Computed values

| Compound | Symmetry | Case | experiment | Functional | Remark | Conduction-band effective mass [m_e] |
|---|---|---|---|---|---|---|
| CO2 (carbon dioxide) | C2221, orthorhombic | - | - | hybrid DFT (HSE06) | - | 1.54 |
| Mg2SiS4 | P-3m1, trigonal | +1% [11-20] uniaxial strain | - | DFT (PBEsol) | - | 0.32 |
| ordered In0.4Al0.6As0.2P0.8 | R3m, rhombohedral | - | - | DFT (r2SCAN) | - | 0.35 |
| Mo2MnMgO8 | P2, monoclinic | (010) plane strained biaxially by -0.5% | - | DFT (PBEsol) | doubtful | 1.81 |
| VMgPO6 | Cm, monoclinic | - | - | MVS | doubtful | 2.55 |
| C5N4 | R3c, rhombohedral | - | - | rev-vdW-DF2 | doubtful | 2.35 |
| rh-indium sesquioxide | - | sheared by +6.75% between the [1-100] and [11-20] axes | unstrained In2O3 (cubic, Ia-3): electron mass 0.3 m_e | r²SCAN+D4 | - | 0.19 |
| LiAgBa2Te2F2 | P-4m2, tetragonal | - | - | DFT (LDA) | - | 0.29 |
| Ga7PAs6 | R3m, rhombohedral | with the lattice vectors of Al7PAs6 | - | DFT (r2SCAN) | - | 0.06 |
| C6H6O7 | P212121, orthorhombic | pressurized to 2 GPa | - | HSE06+D3(BJ) | doubtful | 4.32 |
| ordered In0.5Al0.5Se | I-42d, tetragonal | - | - | DFT (r2SCAN) | - | 0.36 |
| Zn2SeO | P-4m2, tetragonal | - | - | DFT (PBEsol) | - | 0.07 |
| Ti2ZrBa3O9 | Amm2, orthorhombic | ε_biax = +1% in the (001) plane, all other strains zero | - | AK13 | - | 1.16 |
| AlBNP | C2/m | at 10 GPa | - | vdW-DF2 | - | 0.58 |
| Mg3Cd3Se4Te2 | P3m1 | - | - | DFT (PBEsol) | - | 0.11 |
| C4H4TlI3N2 | P-1, triclinic | pressurized to 2 GPa | - | N12 | doubtful | 1.21 |
| Al7P6Sb | Cm | - | - | DFT (PBEsol) | doubtful | 0.32 |
| ordered Zr0.5Ti0.5O2 | Pmmm, orthorhombic | +2.4% strain along the [010] axis, no transverse cell relaxation | - | DFT (r2SCAN) | doubtful | 1.12 |
| C2H2N6O4 | P21/c | at 2 GPa | - | DFT (LDA) | doubtful | 5.67 |
| CH8N4O4Te | P-1 | +2% biaxial strain in the (100) plane, other dimensions held | - | HSE06+D3(BJ) | - | 0.96 |
| ordered Si0.2Ge0.8 | R-3m, rhombohedral | pressurized to 1.5 GPa | - | DFT (PBEsol) | doubtful: the gap is so narrow that the bands may be inverted | 0.04 |
| CsSr2BiO5 | Immm | - | - | DFT (r2SCAN) | - | 0.57 |
| Zn4Te2SSe | Cm | - | - | DFT (r2SCAN) | - | 0.16 |
| Y2SeO6 | I-42m, tetragonal | ε_biax = -3% in the (110) plane, all other strains zero | - | DFT (LDA) | - | 0.70 |